{"formula": "reaction Cu(P(CH3)3)(Cp)* → Cu(cyclo[CCHCHCHCH])(P(CH3)3)* + H* on Al-terminated θ-CuAl2(001) precovered with 6.0 C2H5 per nm²", "case": "surface cell area 1.83 nm²", "xc": "rev-vdW-DF2", "remark": "the barrier may be too high, as the path starts above the reactants' lowest state; the surface itself rearranges; the layer rearranges into a higher form than its reference, and a lower one may exist; the search may have missed a lower arrangement of the layer", "C-H bond length in the transition state (breaking bond) [Å]": 1.65, "TS imaginary mode frequency with a frozen slab (absolute value) [1/cm]": 1100, "zero-point vibrational energy correction to the forward reaction barrier [eV]": -0.18}
{"formula": "the reaction Rh(acac)3* + O* → Rh(CH3C(O)CHC(CH2)O)(acac)2* + OH* on Rh(100)", "case": "acac: acetylacetonate", "xc": "rev-vdW-DF2", "C-H bond length in the transition state (breaking bond) [Å]": 1.35, "dTS(H-O), forming bond [Å]": 1.36, "TS imaginary mode frequency with a frozen slab (absolute value) [1/cm]": 1437, "net Bader charge on the adsorbate in the activated complex [e]": -1.08, "zero-point vibrational energy correction to the forward reaction barrier [eV]": -0.10}
{"formula": "the reaction CH3OH* → CH2OH* + H* on Ru(0001) precovered with 2.9 CH2CHCH2 per nm²", "case": "1.02 nm² cell", "xc": "rev-vdW-DF2", "C-H bond length in the transition state (breaking bond) [Å]": 1.48, "TS imaginary mode frequency with a frozen slab (absolute value) [1/cm]": 965, "net Bader charge on the adsorbate in the activated complex [e]": -0.20, "zero-point vibrational energy correction to the forward reaction barrier [eV]": -0.14}
{"formula": "the reaction C2H5* → CH3CH* + H* on Al-terminated NiAl(100)", "xc": "rev-vdW-DF2", "C-H bond length in the transition state (breaking bond) [Å]": 1.62, "TS imaginary mode frequency with a frozen slab (absolute value) [1/cm]": 1250, "net Bader charge on the adsorbate in the activated complex [e]": -1.43, "zero-point vibrational energy correction to the forward reaction barrier [eV]": -0.18}